First-principles data

- phosphorus(III) iodide (No. 148), -1% uniaxial strain along [1-100]: DFT (LDA) (remark: doubtful: this method may have relaxed the cell to another structure than the given one) volume per atom 32.8 Å3/atom